Computed values

tetragonal (P42/nmc) HfO2 with Y on 6.25% of the cation sites and compensating vacancies on 1.56% of the O sites, clamped to the polar phase's (111) plane at 0% biaxial strain, in its own lowest orientation, one quasi-random Hf30Y2O63 cell / r2SCAN (remark: the same calculation in r2SCAN+rVV10 missed its lab check; the tetragonal cell is distorted, and is tetragonal only on average) / mean static dielectric constant at fixed strain: 39.6 / clamped static out-of-plane κ for a fourfold axis about 55° to the film normal: 41.2 / lowest principal static κ at fixed strain: 19.5 / intermediate principal component of the static permittivity tensor (clamped): 47.6 / largest eigenvalue of the static dielectric tensor at fixed strain: 51.7
lone titanium (Ti) atom on free-standing pristine monolayer h-BN, lattice stretched 4% in both in-plane directions, adatom at its binding site / r2SCAN+rVV10 (remark: this method missed its lab check) / magnitude of z relative to the sheet midplane: 1.96 Å
Si-centred dangling bond with mixed Si₂Ge back-bonding near SiO2 on Si-strained Si0.5Ge0.5(001), depth in Si0.5Ge0.5 = 0.8 Å, relative to interface 2 / TASK (remark: one site in one model; one charge is only metastable; the same calculation in HSE06 failed its lab check on Si and SiC) / ε(+1/0) − E_VBM, Si0.5Ge0.5: -0.66 eV
a-HfO2 (6.7 OH/nm²), reaction Ru(tmm)(CO)3 → Ru(tmm)(CO)2* + CO (Ru(tmm)(CO)3 = tricarbonyl(trimethylenemethane)ruthenium) at a full inhibitor layer of 3-hexyne (bound by hexyne + H* → C6H11*; 2.5 per nm²), lateral cell area 1.19 nm², under 10 Pa of gas / transition-state theory on r2SCAN+rVV10 (remark: not checked against measurements; a higher saddle may lie on the way; from a constrained structure, not a true saddle; one patch of a glass that a learned potential made; the separated products may be too high; with estimated vibrations) / lg(r_net / s⁻¹) per site, competing pathways excluded, T = 150 °C: -36.5 / lg(r_net / s⁻¹) per site, competing pathways excluded, T = 250 °C: -29.6 / lg(r_net / s⁻¹) per site, competing pathways excluded, T = 350 °C: -24.9
lone Ru adatom on the Sn-alloyed W(110) surface, with Sn in 25% of top-layer sites / r2SCAN+rVV10 (remark: the added element's arrangement is assumed) / shortest distance to an W atom at the most stable adsorption site: 2.43 Å / adatom z coordinate at its ground-state site, with the clean surface's topmost atom at z = 0: 1.18 Å / Bader charge at the most stable site: -0.61 e / adatom local spin magnetic moment, magnitude, by Hirshfeld analysis at the energetically most favorable site: 0.52 Bohr magnetons
Sc/Ta co-substituted Pca2₁ HfO2 (Sc on 6.25% of cation sites, Ta on 6.25% of cation sites), zero external stress, single Hf28Sc2Ta2O64 SQS cell, concerted ferroelectric switching by O migration across the cation layers via Pbcm / r2SCAN (remark: the same calculation in r2SCAN+rVV10 missed its lab check; real films switch at far lower fields) / intrinsic coercive field from max. dE/dP along the path, forward switching: 18.4 MV/cm / homogeneous-switching coercive field from the path's steepest slope, backward: 18.2 MV/cm
(2×1) Si(100) with one fluorine atom chemisorbed on each atom of the surface dimers, etch step (*Si)2(*SiF)Si• + HCl(g) → (*Si)2(*SiF)SiCl + H(g) (the dangling bond taking Cl from HCl), supercell cross-section 1.18 nm² / HSE06-D3(BJ)//r2SCAN+rVV10 (remark: not checked against measurements) / adsorption energy ΔE_ads of the unreacted species (more negative = more strongly bound): -0.30 eV / E_rxn (non-interacting products minus non-interacting reactants): 0.38 eV / energy of reaction from infinitely separated reactants to surface-bound products prior to desorption: 0.37 eV / E_des of the gaseous product: 0.01 eV
gallium nitride (GaN), interstitial O atom (O_i), lowest formation energy configuration for each q / HSE06 (remark: not checked against measurements) / P_min (q = 0), lowest principal value of the elastic dipole tensor Pij (P > 0 for expansion): 7.3 eV / second-largest principal component of the elastic dipole tensor for charge state 0 (positive if the defect expands the lattice): 12.8 eV / largest principal value of the elastic dipole tensor in charge state 0 (positive for lattice expansion): 18.9 eV
CH3CH2CH2* → CH3CHCH2* + H* on Cu(111) / rev-vdW-DF2 (remark: this method missed its lab check) / forward activation barrier from the adsorbed reactant: 0.63 eV
interstitial Be in amorphous InGaZnO4, defect charge +2, EF at mid-gap, mean over cells (lowest-energy site in each) / PBEsol on r2SCAN geometries (remark: not checked against measurements; a learned potential made the glass) / solution energy referenced to bulk Be: -5.09 eV / solution energy relative to a free beryllium atom: -9.07 eV
InGaZnO4 quenched into the amorphous state at 3 K ps⁻¹, 15 O atoms (those within 4 Å of the defect) at an O vacancy holding one H (charge -1; as H on metal; the missing O was bonded to 1 In, 1 Ga and 2 Zn; nearest metals Ga at 1.7 Å, Zn at 1.9 Å, In at 2.4 Å, Zn at 2.5 Å and Ga at 3.5 Å) / r2SCAN (remark: not checked against measurements; a learned potential made the glass; it may ionize in a larger cell; metals trap two of the electrons, and in HSE06 such forms are almost never as stable as charge +1; without the cell's charged background, about 0.2 eV higher per unit of positive charge) / average defect-induced change in the initial-state O 1s binding energy of the same atoms: -0.21 eV
the gas-phase dissociation SOBr⁻ → SO + Br⁻ / ωB97M-V//ωB97X-D3(BJ) (remark: not checked against measurements; a ground state's spin is unsure) / energy of dissociation at 0 K: 0.53 eV